DFT results

We ran HSE06 + transition-state theory with r²SCAN prefactors on interstitial H in amorphous In-Zn oxide (In:Zn = 1:1) (162-atom sample no. 4) (remark: a learned potential made the glass; the activation energy is too high, to judge by measurements; corrected for the glass's own relaxation) and found that its E_a(D) of the defect (q = +1, 100–400 °C) is 1.40 eV and its common logarithm of the pre-exponential diffusion constant D₀ in cm² s⁻¹, charge state +1, 100 to 400 °C is -1.8.

When reacted AlMe2Cl (split into C2H6Al (on Al and F) and Cl (on Al)) on AlN(0001) surface with three F atoms per four surface Al atoms (coverage 1.00 per nm²) is calculated with r²SCAN on r²SCAN+rVV10 geometries (remark: the slab has an unscreened polarization field; other products may be lower), the adsorbate-induced vacuum level shift relative to the adsorbate-free surface is 0.05 eV.